Crystal & Case & Functional & Remark & Result \\
\hline
Cl/Pd(100) with 9.9 Cl atoms nm⁻² adsorbed on the originally clean surface & reaction 1/2 Cl2(g) → Cl(surface), 1.21 nm² cell & rev-vdW-DF2//r2SCAN+rVV10 & r2SCAN+rVV10 missed its lab check; its electronic state is in doubt; r2SCAN+rVV10's magnetism here may be an artefact & mean reaction energy (from zero up to this coverage) -1.39 eV; mean reaction energy (from 6.6 per nm² up to this coverage) -0.68 eV \\
N/Ru(10$\bar{1}$0) with 2.2 N atoms nm⁻² adsorbed on the originally clean surface & reaction N(g) → N(surface), 0.92 nm² cell & RPBE//r2SCAN+rVV10 & r2SCAN+rVV10 missed its lab check; r2SCAN+rVV10's magnetism here may be an artefact & mean reaction energy (from zero up to this coverage) -5.37 eV \\
initially bare diamond(100), with symmetric dimers (2×1), after adsorbing 7.9 HF per nm² & reaction HF(g) → HF(surface, split or whole), 1.01 nm² cell & HSE06//r2SCAN+rVV10 & r2SCAN+rVV10 missed its lab check on metals; r2SCAN+rVV10's magnetism here may be an artefact & mean reaction energy (from zero up to this coverage) -3.15 eV; mean reaction energy (from 4.0 per nm² up to this coverage) -3.10 eV \\
(10$\bar{1}$0) surface of β-Si$_{3}$N$_{4}$ bearing 4.5 NH$_{2}$ and 4.5 NH per nm², after 0.8 NH$_{2}$ per nm² were replaced by F & reaction NH2(surface) + HF(g) → F(surface) + NH3(g), 1.32 nm² cell & HSE06//r2SCAN+rVV10 & not checked against measurements & mean reaction energy (from zero up to this coverage) -1.15 eV \\
clean (110) surface of GaAs following HBr adsorption to a coverage of 4.4 molecules/nm² & reaction HBr(g) → HBr(surface, split or whole), 1.35 nm² cell & r2SCAN+rVV10 & this method missed its lab check on metals & mean reaction energy (from zero up to this coverage) -1.65 eV; mean reaction energy (from 2.2 per nm² up to this coverage) -1.73 eV \\
F/c-TaN(100) (cubic phase) with 15.6 F atoms nm⁻² adsorbed on the originally clean surface & reaction 1/2 F2(g) → F(surface), 0.77 nm² cell & r2SCAN+rVV10 & not checked against measurements; a rebuilt layer, which a real surface needn't reach; r2SCAN+rVV10's magnetism here may be an artefact; the slab may be too thin; the starting surface has a lower form & mean reaction energy (from zero up to this coverage) -4.68 eV; mean reaction energy (from 10.4 per nm² up to this coverage) -4.61 eV \\
Ge(110), with one H on each top Ge atom, after replacing 2.2 H per nm² by Br & reaction H(surface) + HBr(g) → Br(surface) + H2(g), 1.36 nm² cell & rev-vdW-DF2//r2SCAN+rVV10 & r2SCAN+rVV10 missed its lab check on metals & mean reaction energy (from zero up to this coverage) -0.92 eV; mean reaction energy (from 0.7 per nm² up to this coverage) -0.91 eV \\
initially bare rutile GeO2(110), after replacing 8.4 O per nm² by 2 F each & reaction O(surface) + 2 HF(g) → 2 F(surface) + H2O(g), 1.07 nm² cell & RPBE//r2SCAN+rVV10 & not checked against measurements; sensitive to the slab's thickness & mean reaction energy (from zero up to this coverage) -0.56 eV; mean reaction energy (from 5.6 per nm² up to this coverage) -0.52 eV \\
S-covered ZrN(100) at a coverage of 1.2 S atoms/nm², starting from the clean surface & reaction H2S(g) → S(surface) + H2(g), 0.84 nm² cell & r2SCAN+rVV10 & not checked against measurements & mean reaction energy (from zero up to this coverage) -1.85 eV \\
initially bare Rh(111), after adsorbing 1.3 F per nm² & reaction F(g) → F(surface), 0.75 nm² cell & rev-vdW-DF2//r2SCAN+rVV10 & r2SCAN+rVV10 missed its lab check; its electronic state is in doubt; r2SCAN+rVV10's magnetism here may be an artefact & mean reaction energy (from zero up to this coverage) -3.75 eV \\
initially bare Nb(110), after adsorbing 4.3 O per nm² & reaction 1/2 O2(g) → O(surface), 0.92 nm² cell & r2SCAN+rVV10 & this method missed its lab check & mean reaction energy (from zero up to this coverage) -5.24 eV; mean reaction energy (from 3.3 per nm² up to this coverage) -5.19 eV \\
AlN(0001):F (3 F per 4 top Al) + 4.0 HF nm⁻² & reaction HF(g) → HF(surface, split or whole), 1.00 nm² cell & r2SCAN+rVV10 & not checked against measurements; a rebuilt layer, which a real surface needn't reach; the polar slab has an unscreened field & mean reaction energy (from zero up to this coverage) -2.33 eV; mean reaction energy (from 2.0 per nm² up to this coverage) -2.50 eV \\
initially bare Ag(111), after adsorbing 4.6 S per nm² & reaction 1/2 S2(g) → S(surface), 0.86 nm² cell & rev-vdW-DF2//r2SCAN+rVV10 & r2SCAN+rVV10 missed its lab check; a rebuilt layer, which a real surface needn't reach & mean reaction energy (from zero up to this coverage) -1.20 eV; mean reaction energy (from 3.5 per nm² up to this coverage) -1.12 eV \\
rearranged form of bare β-Ga2O3(010), after replacing 10.2 O per nm² by 2 F each & reaction O(surface) + 2 HF(g) → 2 F(surface) + H2O(g), 1.37 nm² cell & RPBE//r2SCAN+rVV10 & not checked against measurements; a rebuilt layer, which a real surface needn't reach & mean reaction energy (from 7.3 per nm² up to this coverage) -0.54 eV \\
4H-SiC(0001) surface with every top Si atom bearing one H, once 12.2 H/nm² have been adsorbed & reaction H(g) → H(surface), 0.98 nm² cell & rev-vdW-DF2//r2SCAN+rVV10 & r2SCAN+rVV10 missed its lab check on metals; a rebuilt layer, which a real surface needn't reach; on the hexagonally stacked one of this polytype's two terraces & mean reaction energy (from zero up to this coverage) -2.25 eV \\
Cl adsorbed on clean Si(111)-2×2 (adatom and rest-atom structure), 11.7 atoms/nm² & reaction HCl(g) → Cl(surface) + 1/2 H2(g), 1.53 nm² cell & HSE06//r2SCAN+rVV10 & r2SCAN+rVV10 missed its lab check on metals; a rebuilt layer, which a real surface needn't reach & mean reaction energy (from zero up to this coverage) -1.20 eV \\